Formula	Space group	System	Functional	Calculated bandgap energy [eV]
C3H5AuClN	P21/m	at 4 GPa	revPBE0	4.78
Hf2TiWC4	No. 12	-	LAK	0.00
Ag2MnGeS4	No. 82	parallel spins	DFT (PBEsol)	0.36
Ni2InSn3	No. 132	-	hybrid DFT (HSE06)	0.00